Computed values

With r2SCAN+rVV10, we obtain for a T-phase (P42/nmc) Hf0.5Zr0.5O2 (112) film with 8 layers of metal ions and vacuum on both sides (orientation given in the axes of a 3.6 × 3.6 × 5.2 Å cell, Hf planes alternating with Zr planes, 2 H2O per surface, in-plane cell area 37 Å²) (remark: not checked against measurements; it may have no barrier to the lower form; sensitive to the arrangement of H; only metastable) an effective coordination number in cation layer 1, counted from the surface with the higher vacuum level of 5.9, an effective coordination number in cation layer 2, counted from the surface with the higher vacuum level of 6.2, an effective coordination number in cation layer 3, counted from the surface with the higher vacuum level of 6.5, an effective coordination number in cation layer 4, counted from the surface with the higher vacuum level of 6.5, an effective coordination number in cation layer 5, counted from the surface with the higher vacuum level of 6.5 and an effective coordination number in cation layer 6, counted from the surface with the higher vacuum level of 6.9.
Calculations on a free-standing (100) film of body-centred-tetragonal GaN, space group P42/mnm, 6 cation layers thick (indexed using lattice parameters 5.5, 5.5 and 3.2 Å, 2×1 simulation cell, 4 H2O per 35 Å² added to each of the two surfaces) with r2SCAN+rVV10 (remark: not checked against measurements) yield an effective coordination number (ECoN) of cation layer 1, counted from the surface (average of the two surfaces) of 4.1, an effective coordination number (ECoN) of cation layer 2, counted from the surface (average of the two surfaces) of 3.9 and an effective coordination number (ECoN) of cation layer 3, counted from the surface (average of the two surfaces) of 4.0.
Calculations on a 6-cation-layer (10-11) free-standing slab of La2O3 in the hexagonal P-3m1 phase (indexed using lattice parameters 3.9, 3.9 and 6.1 Å, 2×1 simulation cell, 3 HF per 55 Å² added to each of the two surfaces) with r2SCAN+rVV10 (remark: not checked against measurements) yield an effective coordination number (ECoN) of cation layer 1, counted from the surface (average of the two surfaces) of 5.9, an effective coordination number (ECoN) of cation layer 2, counted from the surface (average of the two surfaces) of 6.2 and an effective coordination number (ECoN) of cation layer 3, counted from the surface (average of the two surfaces) of 5.9.